CaLaCo4Ge4 [P4/mmm]
functional: DFT (r2SCAN)
V/N: 16.8 Å3/atom

K3V2Cl7 [#139]
functional: r2SCAN+U+rVV10
V/N: 25.4 Å3/atom

SrMoMnP2 [#119]
functional: DFT (r2SCAN)
V/N: 19.3 Å3/atom

Mg4MnTe5 [#82]
functional: r2SCAN+rVV10
V/N: 33.0 Å3/atom